Computed values

compound  space group  theory  result  experimental value
Cs$_2$ZrO$_3$  Cmcm, #63  r2SCAN  density 5.15 g/cm³; energy above competing phases -70 meV/atom; cohesive energy 5.26 eV/atom  density = 5.2 g/cm³ (orthorhombic, theoretical (X-ray) density)
RuTe2  Pa-3  r2SCAN  density 8.87 g/cm³; energy above competing phases 12 meV/atom; cohesive energy 4.00 eV/atom  density = 9.066 g/cm³ (pyrite)
CaCuSi$_2$  P2$_1$/m, #11  r2SCAN  density 3.78 g/cm³; energy above competing phases 34 meV/atom; cohesive energy 4.26 eV/atom; states at Fermi level 0.18 per eV per atom  -
AlAsO$_3$  R$\bar{3}$, #148  r2SCAN+rVV10  density 4.04 g/cm³; energy above competing phases 1 meV/atom; cohesive energy 5.41 eV/atom  -
Ca$_2$Pd$_6$Sb  C2/m, #12  r2SCAN  density 8.14 g/cm³; energy above competing phases 31 meV/atom; cohesive energy 4.12 eV/atom; states at Fermi level 0.45 per eV per atom  -
Tb10Si3Sb3  P-62m  r2SCAN+rVV10  density 8.14 g/cm³; energy above competing phases 28 meV/atom; states at Fermi level 0.64 per eV per atom  -
LaMn3Fe4O12  Im-3  r2SCAN+U  density 5.67 g/cm³; energy above competing phases 8 meV/atom  -
LaAuZnAs$_2$  P3m1, #156  r2SCAN  density 8.03 g/cm³; energy above competing phases 42 meV/atom; cohesive energy 3.73 eV/atom; states at Fermi level 0.03 per eV per atom  -
PrZnAsO  P4/nmm  r2SCAN+rVV10  density 6.69 g/cm³; energy above competing phases -109 meV/atom  -
In2GeSe  I-42d  r2SCAN  density 5.34 g/cm³; energy above competing phases 0 meV/atom; cohesive energy 3.14 eV/atom  -
Zr$_3$C$_2$H  P$\bar{3}$m1, #164  LDA  density 6.68 g/cm³; energy above competing phases 60 meV/atom; states at Fermi level 0.58 per eV per atom  -
BiCuP$_2$Te$_6$  R$\bar{3}$, #148  r2SCAN+rVV10  density 5.94 g/cm³; energy above competing phases 132 meV/atom; cohesive energy 2.87 eV/atom  -
FeAl$_{15}$Sn$_8$O$_{32}$  P1, #1  HSEsol  density 4.13 g/cm³; energy above competing phases 125 meV/atom  -
HfNbC2  R3m  r2SCAN  density 10.11 g/cm³; energy above competing phases 270 meV/atom; cohesive energy 7.63 eV/atom; states at Fermi level 0.51 per eV per atom  -
V$_2$Al$_5$Ge$_5$  Cmcm, #63  r2SCAN  density 5.07 g/cm³; energy above competing phases 60 meV/atom; cohesive energy 4.04 eV/atom; states at Fermi level 0.29 per eV per atom  -
Pd$_5$Au$_5$In$_2$  C2/m, #12  r2SCAN  density 14.47 g/cm³; energy above competing phases 31 meV/atom; cohesive energy 3.85 eV/atom; states at Fermi level 0.33 per eV per atom  -
Cu8Ga7OsO16  P1  r2SCANh  density 6.44 g/cm³; energy above competing phases 228 meV/atom  -
WSeS  P$\bar{3}$m1, #164  optB86b-vdW  density 8.45 g/cm³; energy above competing phases 10 meV/atom  -
YIrCu  Pnma, #62  r2SCAN+rVV10  density 10.68 g/cm³; energy above competing phases 98 meV/atom; cohesive energy 5.85 eV/atom; states at Fermi level 0.48 per eV per atom  -
LiAcN  P4/nmm  r2SCAN+rVV10  density 6.53 g/cm³; energy above competing phases -14 meV/atom; cohesive energy 4.34 eV/atom; states at Fermi level 0.32 per eV per atom  -
BaSrNiWO6  P4/nmm  r2SCAN+U  density 7.33 g/cm³; energy above competing phases 4 meV/atom  -
Ra$_3$Al$_5$  P6$_3$/mmc, #194  r2SCAN  density 5.25 g/cm³; energy above competing phases -16 meV/atom; cohesive energy 2.98 eV/atom; states at Fermi level 0.42 per eV per atom  -
PdAl8Si7O28  P1  r2SCAN  density 3.43 g/cm³; energy above competing phases 87 meV/atom; cohesive energy 6.19 eV/atom  -
Ce$_3$Cr$_2$N$_6$  I4/mmm, #139  r2SCAN  density 7.33 g/cm³; energy above competing phases -7 meV/atom; cohesive energy 5.67 eV/atom; states at Fermi level 0.63 per eV per atom  -